According to r2SCAN+rVV10, the band of the O-H stretch of OH bonded to Si (one mode per cell) at the reacting site before the step O-SiMe3* + SiH2Cl2 → O-SiH2Cl* + SiMe3Cl (earlier: SiMe3(NMe2) binds at O-H and loses NMe2 as HNMe2) on α-cristobalite SiO2(101) with a single-silanol density of 4.9 nm⁻² (in-plane cell area of 1.6 nm²) (remark: such values missed their lab check in r2SCAN+rVV10) has a harm. freq. of 3783 cm-1, a Morse-estimated fundamental ν01 of 3595 cm-1 and a harmonic vibrational frequency upon H-to-D isotopic substitution of 2755 cm-1.